Computed values

We ran a photovoltaic cell's simulation (drift-diffusion from r2SCAN+rVV10 and HSE06, with an input set by hand) on Sr₄Sb₂Te in I-42d, no. 122 (light: 638, lifetime: 1, gap: HSE06, bands: semilocal, shift: -0.15) (remark: with an input set by hand) and found that its laser power converter efficiency at a wavelength of 638 nm is 45.7 %, its Voc (638 nm laser) is 1.14 V, its zero-bias spectral responsivity (SR) at a laser wavelength of 638 nm is 502 mA/W and its fill factor under 638 nm laser illumination is 80 %.